| Formula | Space group | Theory | Result |
|---|---|---|---|
| trigonal ordered Hf$_{0.2}$Ti$_{0.8}$Te$_{2}$ | No. 164 | r2SCAN+D4 | net magnetic moment μ 0.00 μB per atom |
| triclinic NaHP$_{2}$O$_{6}$ | No. 1 | HSE06 hybrid DFT | E$_{f}$ -2.07 eV atom⁻¹ |
| Ag2MnO2 | C2/m | r2SCAN+rVV10 | site magnetic moment (max.) 2.97 μ_B; volume magnetization μ$_{0M}$ 0.00 T; Fermi-level spin polarization magnitude 0.0 %; energy advantage of parallel spin alignment over the best alternative arrangement -53 meV per magnetic atom |
| BaMgS2 | Cmcm | r2SCAN+rVV10 | net magnetic moment μ 0.00 μB per atom |